Calculated properties

According to r2SCAN meta-GGA, Sc<sub>2</sub>NiCu in Amm2, no. 38 has a density of 5.21 g/cm³, an energy above competing phases of 24 meV/atom, a cohesive energy of 4.50 eV/atom and a states at Fermi level of 0.61 per eV per atom.

According to DD-RSH-CAM with spin-orbit coupling, Ga<sub>2</sub>O<sub>3</sub> in C2/m, no. 12 has a theoretical excess of the least direct gap over the band gap by DD-RSH-CAM of 0.00 eV.

At the r²SCAN+rVV10 level, Rh<sub>2</sub>SbTe<sub>6</sub> in R-3, no. 148 shows a formation energy of -0.34 eV per atom.

At the r2SCAN meta-GGA level, a MoMn(110) slab in Cmme, no. 67 shows a surface energy of 2.38 J/m².

According to r²SCAN+rVV10, SrV3NSe4 in C2/m has a formation energy of -1.31 eV per atom.

According to r²SCAN+U, LaLuV<sub>2</sub>O<sub>6</sub> in P2<sub>1</sub>, no. 4 (remark: not an altermagnet) has a spin polarisation of a current along its best direction of 0.00 %, a largest altermagnetic splitting of 0.00 eV and a mean altermagnetic splitting of 0.000 eV.

At the r2SCAN meta-GGA level, YNb<sub>3</sub>C<sub>3</sub> in P4<sub>2</sub>/mnm, no. 136 shows a volume of 14.2 Å³ per atom.

At the r2SCAN meta-GGA level, Ca2PtGeP4 in P-1 shows a formation energy of -0.89 eV per atom.